Formula  Space group  Functional  Result
lithium yttrium borohydride  P-42m  r2SCAN+rVV10  calculated least direct gap 6.32 eV
PtIBr  P-1  HSE06  calculated band gap 1.64 eV